formula & symmetry & functional & remark & top zone-centre optical mode [1/cm] \\
\hline
Co4 Fe2 Mn1 Pt2 & P3m1, No. 156 & PBEsol & without LO-TO splitting & 275 \\